Simulation summary

With DFT-r2SCAN, we obtain for Mo2NbVSe8 (Pmm2) (remark: doubtful: it includes the strain energy of another functional's geometry) an energy of mixing from MoVSe4 and MoNbSe4 in the Pmma structure of -3.482 meV/atom.